DFT results

When the F(i)–H(i) pair in m-zirconia (charge 0, atom: F with 3 Zr at 2.14 to 2.42 Å and 6 O at 2.27 to 2.63 Å, part of the defect) is calculated with r2SCAN ΔSCF (remark: such values missed their lab check, which had only other elements), the F 1s core-level binding energy shift relative to substitutional F on the O site in charge state +1 is -1.65 eV, the initial-state contribution to the F 1s core-level shift relative to substitutional F on the O site in charge state +1 is -1.51 eV and the final-state contribution to the F 1s core-level shift relative to F on the O site in charge state +1 is -0.14 eV.
When the C(O)–F(O) pair in monoclinic hafnium oxide (P2_1/c) (charge -1, on the O site with 4 Hf at 2.14 to 2.25 Å and the O site with 3 Hf at 2.04 to 2.14 Å, atom: F with 3 Hf at 2.08 to 2.34 Å, 3 O at 2.54 to 2.68 Å and 1 C at 2.60 Å, part of the defect) is calculated with PBEsol ΔSCF on r2SCAN geometries (remark: such values missed their lab check, which had only other elements), the F 1s core-level binding energy shift relative to substitutional F on the O site in charge state +1 is -0.90 eV.
We ran r2SCAN ΔSCF on the F(O)–F(i) pair in α-quartz silica (charge 0, atom: F with 1 Si at 1.59 Å, part of the defect, the lower in binding energy of 2 such) (remark: such values missed their lab check, which had only other elements) and found that its F 1s core-level binding energy shift relative to substitutional F on the O site in charge state +1 is -4.09 eV, its initial-state contribution to the F 1s core-level shift relative to substitutional F on the O site in charge state +1 is -4.24 eV and its final-state contribution to the F 1s core-level shift relative to F on the O site in charge state +1 is 0.15 eV.
When an F atom (bonded to C, and to Al of the surface) of intact adsorbed CF4 on bare alpha-Al2O3 (0001) (0.73 nm⁻² coverage) is calculated with HSE06 ΔSCF on r2SCAN+rVV10 geometries (remark: not checked against measurements), the F 1s binding energy shift relative to F bonded to C in gas-phase CF4 is -0.19 eV.
We ran HSE06 ΔSCF on r2SCAN+rVV10 geometries on an F atom (bonded to Si of the surface; one of 2 alike) of reacted F2 (split into 2 × F (on Si)) on 2×1-reconstructed Si(100) slab with both atoms of every dimer singly F-terminated (0.85 nm⁻² coverage) (remark: not checked against measurements; other products may be lower) and found that its F 1s XPS chemical shift referenced to the F-bonded F atom of gas-phase F2 is -4.66 eV.
When an F atom (bonded to Ti of the surface; one of 4 alike) of reacted SF6 (split into F2S (with no bond to the surface) and 4 × F (on Ti)) on clean TiN(100) (0.86 nm⁻² coverage) is calculated with r2SCAN ΔSCF on r2SCAN+rVV10 geometries (remark: not checked against measurements; other products may be lower), the F 1s BE shift (after adding the work function of the surface without adsorbates, reference: F attached to S in SF6 vapor) is -8.43 eV, the F 1s XPS shift due to initial-state effects, relative to S-bound F in SF6 vapor, after adding the work function of the surface without adsorbate is -4.63 eV and the final-state term of ΔBE(F 1s) vs. F bonded to S in gas-phase SF6, after adding the work function Φ of the adsorbate-free surface is -3.80 eV.
When an F atom (bonded to C; one of 3 alike) of intact adsorbed CF3COOH on clean (0001) surface of ruthenium (0.99 nm⁻² coverage) is calculated with PBEsol ΔSCF on r2SCAN+rVV10 geometries (remark: not checked against measurements), the F 1s BE shift (after adding the work function of the surface without adsorbates, reference: F attached to C in CF3COOH vapor) is -2.37 eV.
We ran r2SCAN ΔSCF on r2SCAN+rVV10 geometries on an F atom (bonded to Si, and to Mo of the surface; one of 3 alike) of intact adsorbed SiF4 on bare Mo(110) (coverage 0.89 per nm²) (remark: not checked against measurements; at best metastable, as a reacted form is lower) and found that its F 1s BE shift (after adding the work function of the surface without adsorbates, reference: F attached to Si in SiF4 vapor) is -4.74 eV, its F 1s XPS shift due to initial-state effects, relative to Si-bound F in SiF4 vapor, after adding the work function of the surface without adsorbate is -0.61 eV and its final-state term of ΔBE(F 1s) vs. F bonded to Si in gas-phase SiF4, after adding the work function Φ of the adsorbate-free surface is -4.13 eV.